r2SCAN+rVV10 predicts that the (011) facet of Gd₃NbO₇ (gadolinium niobium oxide) in Cmcm, orthorhombic (remark: the crystal distorts in a learned potential) has a semilocal electron affinity of 3.06 eV and a semilocal ionisation energy of 6.26 eV.